First-principles data

YTcN₃ (R3c) / r2SCAN / density: 6.35 g/cm3 / atomization energy per atom: 5.65 eV/atom / total DOS at the Fermi energy: 0.532 per eV per atom
NaRa₂Cd₂Bi₄ (Cmce) / r2SCAN+rVV10 / density: 8.43 g/cm3 / energy above the convex hull of competing phases: 31 meV/atom / atomization energy per atom: 2.50 eV/atom / total DOS at the Fermi energy: 0.66 per eV per atom
Na3GaP2 (Ibam) / r2SCAN / density: 2.46 g/cm3 / energy above the convex hull of competing phases: -2 meV/atom / atomization energy per atom: 2.68 eV/atom
Ni₃US₄ (Pm-3n), no spin / r2SCAN / density: 7.24 g/cm3 / atomization energy per atom: 4.74 eV/atom / total DOS at the Fermi energy: 1.042 per eV per atom
CuNiO(SO₄) (P-1) / r2SCAN+U / density: 4.15 g/cm3
ScW₂Rh (P4mm), no spin / r2SCAN / density: 13.16 g/cm3 / atomization energy per atom: 6.71 eV/atom / total DOS at the Fermi energy: 0.67 per eV per atom
La2Ni8P (Amm2) / r2SCAN / density: 8.13 g/cm3 / energy above the convex hull of competing phases: 29 meV/atom / atomization energy per atom: 4.85 eV/atom / total DOS at the Fermi energy: 0.65 per eV per atom
Zr₂CS MAX phase / r2SCAN / density: 6.08 g/cm3 / atomization energy per atom: 6.96 eV/atom / total DOS at the Fermi energy: 0.151 per eV per atom; vs experiment: density 6.2 g/cm³
Ba₂MgMoO₆ (P-3m1) / r2SCAN+U / density: 5.49 g/cm3
K₃BiO₄ (P2/c) / PBE / density: 4.47 g/cm3 / atomization energy per atom: 3.49 eV/atom
Rb₂NiP₂ (Cmcm) / r2SCAN+rVV10 / density: 3.62 g/cm3 / energy above the convex hull of competing phases: 236 meV/atom / atomization energy per atom: 3.06 eV/atom / total DOS at the Fermi energy: 0.49 per eV per atom
ErOBr (P4/nmm) / PBE / density: 6.36 g/cm3 / energy above the convex hull of competing phases: -59 meV/atom
Ni3Ga3Ge4 (I4mm) / r2SCAN / density: 7.52 g/cm3 / energy above the convex hull of competing phases: 167 meV/atom / atomization energy per atom: 3.90 eV/atom / total DOS at the Fermi energy: 0.42 per eV per atom
CaNi4Ge3 (P4/mmm) / r2SCAN / density: 6.81 g/cm3 / energy above the convex hull of competing phases: 56 meV/atom / atomization energy per atom: 4.43 eV/atom / total DOS at the Fermi energy: 0.61 per eV per atom
Tl4(SeO3)(SeO4) (Cm) / r2SCAN+rVV10 / density: 7.44 g/cm3 / atomization energy per atom: 3.60 eV/atom
Pa₃USb₅ (P6₃/mcm) / PBE / density: 10.74 g/cm3 / energy above the convex hull of competing phases: -6 meV/atom / atomization energy per atom: 4.99 eV/atom / total DOS at the Fermi energy: 1.97 per eV per atom
Ca₂YH₇ (Imm2) / r2SCAN / density: 2.63 g/cm3 / energy above the convex hull of competing phases: 48 meV/atom / atomization energy per atom: 3.10 eV/atom
LiNiO₂ (P2₁/c) / r2SCAN+U / density: 4.84 g/cm3; vs experiment: LiNiO2 (rhombohedral CsCl2I type, R-3m): density 4.81 g/cm³
BaNiN (Pnma) / r2SCAN+rVV10 / density: 5.82 g/cm3 / atomization energy per atom: 4.57 eV/atom / total DOS at the Fermi energy: 0.11 per eV per atom
TaWN2 (Pmmn) / r2SCAN / density: 15.58 g/cm3 / energy above the convex hull of competing phases: 150 meV/atom / atomization energy per atom: 7.15 eV/atom / total DOS at the Fermi energy: 0.17 per eV per atom
CuU₃N₆ (P2₁/m) / r2SCAN / density: 11.41 g/cm3 / energy above the convex hull of competing phases: 179 meV/atom / atomization energy per atom: 6.13 eV/atom
KBa₂GdS₄ (I-42m) / r2SCAN / density: 4.35 g/cm3 / energy above the convex hull of competing phases: 246 meV/atom / atomization energy per atom: 4.64 eV/atom
Sr₂AsF (P2₁/c) / r2SCAN / density: 4.33 g/cm3 / energy above the convex hull of competing phases: 17 meV/atom / atomization energy per atom: 4.25 eV/atom
AuInTe2 (P-42m) / r2SCAN+rVV10 / density: 7.10 g/cm3 / atomization energy per atom: 3.12 eV/atom
Cr₃B (I-4) / PBE / density: 6.90 g/cm3 / energy above the convex hull of competing phases: 60 meV/atom / atomization energy per atom: 4.88 eV/atom / total DOS at the Fermi energy: 0.87 per eV per atom
LiPdPtAs (P4/nmm) / r2SCAN / density: 11.10 g/cm3 / energy above the convex hull of competing phases: 132 meV/atom / atomization energy per atom: 4.00 eV/atom / total DOS at the Fermi energy: 0.37 per eV per atom
SmCrTeO₆ (P-31c) / HSE06 / density: 6.20 g/cm3 / energy above the convex hull of competing phases: -25 meV/atom
SiClF₃ (R3m) / r2SCAN+rVV10 / density: 2.06 g/cm3 / energy above the convex hull of competing phases: 27 meV/atom / atomization energy per atom: 4.66 eV/atom
Ba₃Zr₂Os₂O₁₂ (P6₃/mmc) / r2SCAN / density: 6.91 g/cm3 / energy above the convex hull of competing phases: 30 meV/atom / atomization energy per atom: 6.24 eV/atom
Mg₂AsI (R-3m) / r2SCAN / density: 4.15 g/cm3 / energy above the convex hull of competing phases: 84 meV/atom / atomization energy per atom: 2.76 eV/atom
Ba₄I₃ClF₄ (P4mm) / r2SCAN / density: 5.08 g/cm3 / energy above the convex hull of competing phases: 15 meV/atom / atomization energy per atom: 4.69 eV/atom
LiRh₂B₂ (Fddd) / r2SCAN / density: 5.78 g/cm3 / atomization energy per atom: 5.30 eV/atom / total DOS at the Fermi energy: 0.185 per eV per atom